DFT results

PBEsol gives the (111) surface of WO2 in Fm-3m (14.1 Å film) a density of states within about 0.2 eV of the Fermi level of 1.202 states/eV per atom.